Computed values

We ran HSE06@PBE on the (001) facet of sodium antimonide (NaSb) [P2_1/c] (d_slab = 5.5 Å) and found that its calculated electronic band gap is 1.7 eV. Experimentally, bulk NaSb (monoclinic, P21/c) has a band gap of 0.8 eV (approximate).
When NaLi2N3C3O3 [Cm] is calculated with HSE06@PBE, the calculated electronic band gap is 6.0 eV.
When the (110) surface of zinc-blende GaAs [F-43m] (8.1 Å film) is calculated with PBEsol, the calculated electronic band gap is 1.1 eV. Experiment gives bulk GaAs (F-43m) a band gap of 1.4 eV (300 K).
When a two-dimensional crystal of indium gallium selenide (InGaSe2) [P3m1] (4-layer slab) is calculated with PBE+D3, the calculated electronic band gap is 0.7 eV.